First-principles data

r2SCAN predicts that YSc5In6 in Immm, no. 71 has a closest Sc–In contact distance of 3.10 Å and a closest Y–In contact distance of 3.20 Å. r2SCAN gives Fe2PdO in Ima2, no. 46 a closest Fe–O contact distance of 1.95 Å and a closest Fe–Pd contact distance of 2.57 Å. r2SCAN gives Nb8N in P4_2/mnm, no. 136 a closest Nb–N contact distance of 2.09 Å and a Nb–Nb nearest-neighbor distance of 2.76 Å. r2SCAN predicts that CaLaRu6B4 in Pmmm, no. 47 has a closest Ru–B contact distance of 2.19 Å, a Ca–Ca nearest-neighbor distance of 2.99 Å and a La–La nearest-neighbor distance of 2.99 Å. r2SCAN+rVV10 gives C3H6N10O in P2_1/c, no. 14 a closest H–N contact distance of 1.02 Å, a closest O–N contact distance of 1.27 Å, a N–N nearest-neighbor distance of 1.29 Å and a closest C–N contact distance of 1.33 Å. r2SCAN+rVV10 gives Cs2RbAlCl6 in Fm-3m, no. 225 a closest Al–Cl contact distance of 2.33 Å, a closest Rb–Cl contact distance of 3.04 Å and a closest Cs–Cl contact distance of 3.81 Å. r2SCAN gives La2YSc in Pmmm, no. 47 a closest La–Sc contact distance of 3.44 Å and a closest La–Y contact distance of 3.60 Å. r2SCAN gives Sc2TaMn5B2 in P4/mbm, no. 127 a closest Mn–B contact distance of 2.17 Å, a closest Ta–Mn contact distance of 2.65 Å and a closest Sc–B contact distance of 2.68 Å.